Computed values

indium zinc oxide (amorphous, 1 In per 5 Zn), Zn atom (neighbours O at 1.94, 1.95 and 1.99 Å; H at 1.63 Å; nearest metal Zn at 3.00 Å; 1.64 Å from the defect) at an O vacancy holding two H (charge 0; as two H on metals; the missing O was bonded to 4 Zn; nearest metals Zn at 1.9 Å, Zn at 1.9 Å, Zn at 2.3 Å, Zn at 2.4 Å and Zn at 3.1 Å) | LAK ΔSCF on r2SCAN geometries (remark: not checked against measurements; a learned potential made the glass) | core-level Zn 2p binding-energy shift (relative to its element's mean in the defect-free film): -0.25 eV
gallium zinc oxide (amorphous, 1 Ga per 1 Zn), Zn atom (with a share of the trapped electrons; neighbours O at 1.94 and 1.99 Å; nearest metal Zn at 2.38 Å; 1.77 Å from the defect) at an O vacancy (charge 0; the missing O was bonded to 4 Zn; nearest metals Zn at 1.8 Å, Zn at 1.8 Å, Zn at 1.9 Å, Zn at 3.0 Å and Ga at 3.3 Å) | r2SCAN ΔSCF (remark: not checked against measurements; a learned potential made the glass) | core-level Zn 2p binding-energy shift (relative to its element's mean in the defect-free film): 0.31 eV